compound & space group & system & theory & remark & result \\
\hline
PbNbF6 & Fm-3m & (001) surface, 8.8 Å film & HSE06 & doubtful: a missing or small moment may come from starting with too little spin, or none & calculated energy band gap 0.00 eV \\
Mg$_3$SnSe$_4$ & I-42m & - & PET-MAD-S 1.6 (machine-learned potential) & - & elastic stiffness coefficient c$_{11}$ 54.54 GPa; elastic stiffness coefficient c$_{12}$ 38.39 GPa; elastic stiffness coefficient c$_{13}$ 39.61 GPa; elastic stiffness coefficient c$_{33}$ 46.06 GPa; elastic stiffness coefficient c$_{44}$ -4.88 GPa \\
Cs$_2$KZrOF$_5$ & I4mm & - & PBEsol & - & calculated largest E$_g$ near the Fermi energy 5.051 eV; calculated electronic gap between occupied and empty levels 5.051 eV \\
CaLa$_2$ZrO$_6$ & R-3 & (11-20) facet, 11.9 Å slab & r²SCAN & - & electron affinity 1.56 eV \\
V$_3$Mn & Pm-3n & neutral missing manganese atom (Va$_{\mathrm{Mn}}$), supercell size: 32 atoms, chemical potential limit: V-rich & SevenNet-l3i5 (machine-learned potential) & - & formation energy E$_f$ 1.83 eV \\
InGaAl3P5 & Imm2 & - & MACE-MPA-0+D3(BJ) (machine-learned potential) & - & formation energy from the elements -0.46 eV per atom \\
L12 Pt$_3$Sn & Pm-3m & (111) facet, 11.6 Å slab & LDA & - & E$_{vac}$ − E$_F$ 5.50 eV \\
ScSbO$_4$ & I4$_1$md & germanium incorporated on the antimony sublattice (GeSb), 1-in-4 replacement & vdW-DF-cx & - & total magnetic moment per cell 0.926 μB; largest on-site spin moment 0.225 μB \\
WMo3Se7Te & Pm & neutral H interstitial, 24-atom cell, from the pure elements & HSE06+D3(BJ) & doubtful: it includes the strain energy of another functional's geometry & formation energy E$_f$ 1.12 eV \\
Ti$_5$VGa$_6$ & Immm & (001) facet, 5.8 Å slab & r²SCAN & - & surface energy σ 1.57 J/m² \\
ordered In$_{0.125}$Ga$_{0.625}$Al$_{0.25}$As & R3m & silicon incorporated on the aluminum sublattice (SiAl) (site 1 of 2), 1-in-6 replacement & PET-OMat-S (machine-learned potential) & - & energy of substitution 1.36 eV \\
ordered Si$_{0.25}$Ge$_{0.75}$S & C2 & - & LDA & doubtful: the gap is so narrow that the bands may be crossed or inverted & calculated energy band gap 0.11 eV \\
HfPt$_3$Se$_8$ & C2/m & nanosheet, 1 layer thick & HSE12s+SOC & - & calculated energy band gap 1.24 eV \\
MgRh2Zn3Si2 & P3m1 & Ge substituting for Si (site 1 of 2), 1 in 8 & PBEsol & - & electronic DOS in a window of about ±0.4 eV centered on the Fermi energy 0.209 states/eV per atom \\
V$_5$Se$_2$S$_2$ & C2/m & - & RPA@r2SCAN & - & enthalpy of mixing ΔH$_{mix}$ from the I4/m end members V$_5$Se$_4$ and V$_5$S$_4$ -1.316 meV/atom \\
VMo$_4$ & C2/m & (100) facet, 12.6 Å slab & WC & doubtful: it includes the strain energy of another functional's geometry & surface energy σ 3.16 J/m² \\